Simulation summary

At the r2SCAN+rVV10 level, a Cl atom (bonded to 3 F, and to O of the surface) of intact adsorbed ClF3 on TiO$_{2}$(101) (anatase, clean surface) (adsorbed at an areal density of 0.86/nm²) (remark: at best metastable, as a reacted form is lower) shows a shortest bond length Cl-F of 1.68 Å, a longest bond length Cl-F of 1.85 Å, a bond length Cl-O (to the surface) of 2.03 Å and a height above the adsorbate-free surface's top heavy atom of 1.5 Å.